Relaxed structures from a DFT study of one impact of a neutral 25 eV Ar atom on α-cristobalite SiO2(101) with 4.9 OCH3 per nm²; incident along the normal, aimed at a point 0.1 Å from the highest Si atom, on a line that passes 1.24 Å from H 1.9 Å above the top and 1.33 Å from C 0.8 Å above the top

They can include metastable forms, forms that only their symmetry keeps from distorting, and reference structures, such as a clean host or a free molecule. Many lattices were held, and may come from another functional. Learned potentials proposed many of the starting structures, and made any amorphous part.

A slab after an impact (8 C, 32 H, 64 O and 32 Si atoms), relaxed in r2SCAN with the first 40 atoms held:
136
Lattice="12.8567 0 0 -2.0524 12.6918 0 0 0 24.1" pbc="T T F"
H 7.08 2.814 2
H 3.353 5.987 2
H -0.375 9.16 2
H 8.755 12.333 2
H 1.73 0.184 2.474
H 10.859 3.357 2.474
H 7.132 6.53 2.474
H 3.405 9.703 2.474
O 5.86 1.102 3.332
O 2.133 4.275 3.332
O 11.262 7.448 3.332
O 7.535 10.621 3.332
Si 6.589 2.542 3.355
Si 2.862 5.715 3.355
Si -0.866 8.888 3.355
Si 8.264 12.061 3.355
Si 2.254 0.294 3.843
O 9.266 0.518 3.773
Si 11.383 3.467 3.843
O 5.539 3.691 3.773
Si 7.656 6.64 3.843
O 1.812 6.864 3.773
Si 3.929 9.813 3.843
O 10.941 10.037 3.773
O 0 2.816 3.898
O 9.129 5.989 3.898
O 5.402 9.162 3.898
O 1.675 12.335 3.898
Si 5.232 0.017 4.345
O 2.383 1.84 4.29
Si 1.505 3.19 4.345
O 11.512 5.013 4.29
Si 10.634 6.363 4.345
O 7.785 8.186 4.29
Si 6.907 9.536 4.345
O 4.058 11.358 4.29
O 7.806 2.577 4.414
O 4.078 5.75 4.414
O 0.351 8.923 4.414
O 9.48 12.096 4.414
Si 9.101 1.718 4.849
Si 5.376 4.891 4.849
Si 1.649 8.064 4.85
Si 10.78 11.238 4.849
O 10.412 2.663 4.857
O 6.681 5.843 4.857
O 2.958 9.01 4.859
O -0.771 12.188 4.857
O 5.317 0.636 5.83
O 10.651 6.985 5.847
O 1.548 3.801 5.852
O 6.875 10.121 5.866
O 8.895 1.143 6.343
O 5.19 4.308 6.342
O 1.447 7.491 6.346
O 10.6 10.671 6.348
Si 4.78 0.429 7.336
O 0.25 2.172 7.418
Si 1.034 3.581 7.375
O 9.371 5.349 7.41
Si 10.141 6.767 7.371
Si 6.432 9.943 7.417
O 1.998 11.685 7.416
O 5.663 8.539 7.61
O 3.728 1.607 7.662
O 11.029 0.59 7.83
Si 9.577 1.303 7.804
Si 5.855 4.46 7.813
O 0.026 4.76 7.82
O 3.584 6.948 7.837
Si 2.122 7.641 7.812
O 9.129 7.942 7.828
O -0.113 10.155 7.845
Si -1.581 10.841 7.814
O 5.415 11.13 7.846
O 7.319 3.768 7.857
O 9.764 2.858 8.211
O 6.023 6.013 8.227
O 2.295 9.195 8.237
O -1.435 12.398 8.238
O 6.002 0.562 8.385
Si 12.512 1.007 8.352
O 2.259 3.603 8.437
Si 8.818 4.167 8.353
O 11.381 6.811 8.407
Si 5.057 7.295 8.438
O 7.707 10.037 8.409
Si 1.382 10.532 8.357
Si 3.582 2.739 8.805
O 8.603 0.601 8.886
O 4.859 3.735 8.859
Si -0.18 5.976 8.875
O 1.143 6.918 8.875
Si 8.995 9.167 8.889
O 10.314 10.105 8.873
Si 5.219 12.368 8.87
O 12.455 1.558 9.881
O 8.863 4.684 9.887
O 1.419 11.089 9.876
O 5.008 7.538 10.036
O 3.467 1.982 10.23
H 7.705 6.978 10.301
O -0.472 5.503 10.395
O 8.858 8.726 10.429
H 3.913 9.29 10.352
O 4.937 11.836 10.373
H 5.669 9.43 10.598
C 4.805 8.767 10.718
H 0.961 9.242 10.768
H 10.984 0.447 10.861
H 9.863 3.169 10.903
H 5.557 0.52 11.005
C 12.043 0.721 10.958
C 8.987 3.823 11.009
H 1.511 5.149 10.963
C 8.256 7.587 11.024
C 1.045 10.312 11.007
H 10.592 12.495 10.999
H 8.087 3.204 11.135
H 0.401 3.75 11.064
C 0.486 4.835 11.205
H 0.082 10.664 11.394
C 4.348 12.627 11.395
C 3.389 2.599 11.502
H 3.857 3.593 11.513
H 9.042 6.968 11.473
H 7.147 0.608 11.84
H 2.339 2.69 11.806
H 7.567 7.925 11.807
H 4.677 8.541 11.782
H 1.81 10.437 11.783
H 12.183 1.279 11.89
H 9.116 4.446 11.9
H 3.906 1.962 12.229
H 3.981 11.949 12.174
H 0.28 5.086 12.251
